compound & space group & functional & result \\
\hline
CaMgSb2 & I4/mmm & r²SCAN & cell volume per atom 28 Å3/atom \\
Mg2Hg2S3Se & Cmm2 & GAM & bulk modulus B$_0$ 45 GPa \\